{"formula": "an antiparallel bilayer of CdI2-type ZnI2 in AbC CbA stacking", "case": "sites lettered from the bottom, anions in capitals", "xc": "HSE06-D3(BJ) on r2SCAN+rVV10 geometries", "remark": "not checked against measurements; sensitive to the layer spacing, which this method didn't relax", "energy relative to AbC AcB stacking [meV per unit cell]": 99.58}
{"formula": "antiparallel homobilayer of MgCl2 in which the upper layer is offset from AbC CbA stacking by 5/12 of the long diagonal of the unit cell", "case": "sites lettered from the bottom, anions in capitals, AbC AcB is at 1/3", "xc": "r2SCAN+rVV10", "remark": "not checked against measurements", "energy relative to AbC AcB stacking [meV per unit cell]": 5.55, "interlayer spacing between the facing atomic planes [Å]": 3.176, "electrostatic potential step (vacuum above minus below) [mV]": -8.1}
{"formula": "antiparallel bilayer of CdI2-type ZnBr2 on HfSe2 in AbC CbA stacking", "case": "atomic planes listed from the bottom, A/B/C for anions, layers strained to share one in-plane unit cell", "xc": "optB86b-vdW", "remark": "not checked against measurements; sensitive to the choice of valence shells", "energy relative to AbC AcB stacking [meV per unit cell]": 66.20, "interlayer spacing between the facing atomic planes [Å]": 3.729}
{"formula": "bilayer of PtSSe (S-Pt-Se from the bottom) with its upper layer shifted 5/6 of the cell's long diagonal from AbC CbA stacking", "case": "sites lettered from the bottom, anions in capitals, AbC AcB is at 1/3", "xc": "r2SCAN+rVV10", "remark": "not checked against measurements", "energy relative to AbC AcB stacking [meV per unit cell]": 65.62, "interlayer spacing between the facing atomic planes [Å]": 3.446, "electrostatic potential step (vacuum above minus below) [mV]": 1312.5}
{"formula": "an antiparallel bilayer of MgCl2 on PtS2 in AbC BaC stacking", "case": "sites lettered from the bottom, anions in capitals, strained to a common lattice", "xc": "HSE06-D3(BJ) on r2SCAN+rVV10 geometries", "remark": "not checked against measurements; sensitive to the layer spacing, which this method didn't relax", "energy relative to AbC AcB stacking [meV per unit cell]": 3.68}
{"formula": "HfSSe-on-HfSe2 bilayer, AbC CbA stacked, with the HfSSe layer ordered Se-Hf-S upward", "case": "atomic planes listed from the bottom, A/B/C for anions, layers strained to share one in-plane unit cell", "xc": "rev-vdW-DF2", "remark": "not checked against measurements; sensitive to the choice of valence shells", "energy relative to AbC AcB stacking [meV per unit cell]": 69.43, "interlayer spacing between the facing atomic planes [Å]": 3.632}
{"formula": "ZrSSe-on-SnSe2 bilayer, AbC CbA stacked, with the ZrSSe layer ordered S-Zr-Se upward", "case": "atomic planes listed from the bottom, A/B/C for anions, layers strained to share one in-plane unit cell", "xc": "optB86b-vdW", "remark": "not checked against measurements; sensitive to the choice of valence shells", "energy relative to AbC AcB stacking [meV per unit cell]": 63.16, "interlayer spacing between the facing atomic planes [Å]": 3.576}
{"formula": "a bilayer of HfSSe (Se-Hf-S from the bottom) on ZrS2 midway between AbC AcB and AbC BaC stacking", "case": "sites lettered from the bottom, anions in capitals, strained to a common lattice", "xc": "rev-vdW-DF2", "remark": "not checked against measurements; sensitive to the choice of valence shells", "energy relative to AbC AcB stacking [meV per unit cell]": 15.01, "interlayer spacing between the facing atomic planes [Å]": 3.134}